DFT results

| Crystal | Space group | Case | Functional | Remark | Result |
|---|---|---|---|---|---|
| ordered ZrTe1.5Se0.5 | - | two-dimensional crystal | PW91 | doubtful: it includes the strain energy of another functional's geometry | enthalpy of mixing from the two-dimensional end members ZrTe2 and ZrSe2 of the same structure type 5.542 meV atom⁻¹ |
| ordered MgS0.5Se0.5 | R3m, No. 160 | substitutional Cd impurity at the Mg site (Cd_Mg) (next to 3 S and 1 Se), site fraction 1/14 | r²SCAN | - | energy of substitution 1.59 eV |
| ordered Zr0.4Ti0.6N | C2/m, No. 12 | neutral vacant Zr site (Va_Zr), cell size N_atoms = 30 | r²SCAN | - | DOS within ~0.4 eV of EF 0.305 states/eV per atom |
| SnSi5C6 | P3m1 | neutral C-on-Si antisite (site 4 of 5), 36-atom cell, from the pure elements | GGA-PBE | - | E_f 4.01 eV |
| ordered Si3.5Ge0.5C3 | Imm2, No. 44 | substitutional In impurity at the Si site (In_Si) (site 3 of 4), with 7.14% indium | GGA-PBE | doubtful: the k-mesh, or the interpolation on it, may be too coarse | DOS within ~0.4 eV of EF 0.034 states/eV per atom |
| ordered W0.5Mo0.5Se2 | P-6m2, No. 187 | (0001) biaxial strain, ε∥ = +0.75% | PBE+D3(BJ) | - | unit-cell edge length a 3.301 angstrom; c lattice constant 12.70 angstrom |
| ZnGe2SiTe2 | R3m, No. 160 | neutral vacant Ge site (Va_Ge) (next to 3 Ge and 1 Zn), vs. pure elements, 24 atoms/cell | PBE+D3(BJ) | - | E_f 1.36 eV |
| 3R-molybdenum disulfide | R3m, No. 160 | two-dimensional crystal, N = 2 layers | r2SCAN+D3(BJ) | - | electron effective mass 0.44 m0 |
| L12 Pd3Lu | - | neutral vacant Lu site (Va_Lu), Lu-rich limit, 32-atom supercell | GGA-PBEsol | doubtful | E_f 5.81 eV |
| Mo2WNbS8 | P3m1, No. 156 | neutral vacant Mo site (Va_Mo) (site 2 of 2), cell size N_atoms = 36 | PBE+D3(BJ) | - | DOS within ~0.4 eV of EF 0.428 states/eV per atom |
| barium disilicide (BaSi2) | P6/mmm, No. 191 | (11-20)-oriented surface, 4.1 Å slab | GGA-PBEsol | - | ⟨dNN⟩ 2.679 angstrom; geometric slab thickness excluding atomic radii 2.430 angstrom; closest atom–atom distance 2.282 angstrom |
| PtIrSi2(001) slab | P21/m, No. 11 | 18.3 Å slab | GGA-PBE | - | ⟨dNN⟩ 2.413 angstrom; geometric slab thickness excluding atomic radii 16.86 angstrom; closest atom–atom distance 2.392 angstrom |